Simulation summary

Task: estimate the r2SCAN+rVV10 result for a surface N atom (bonded to 5 Ti, and to Si of the adsorbate; 0.2 Å above the adsorbate-free surface's top heavy atom) beside the adsorbed product of the step Si2H6 → SiH3* + SiH3* on clean TiN(100) slab (adsorbate coverage of 0.86 per nm²) (remark: the product may have lower forms).
Answer: shortest N-Ti bond distance 2.23 Å, max. N-Ti bond distance 2.27 Å and nitrogen–silicon bond distance to the adsorbate 1.72 Å